First-principles data

According to DFT-r2SCAN, a substitutional fluorine impurity (F_O) in an amorphous oxide of Ga and Zn in the atomic ratio 1:1 (remark: a learned potential made the glass; not checked against measurements) has a standard deviation over sites of the Fermi level, counted upwards from the conduction band minimum, at which the ion takes two electrons and parts into a neutral O vacancy and a distant ion (charge +1) of 0.27 eV.
According to HSE06 (relaxed in HSE06), the O-site F dopant in amorphous InGaZnO (In/Ga/Zn = 1/3/2) (remark: a learned potential made the glass; not checked against measurements) has a standard deviation over sites of the Fermi level, counted upwards from the conduction band minimum, at which the ion takes two electrons and parts into a neutral O vacancy and a distant ion (charge +1) of 0.20 eV.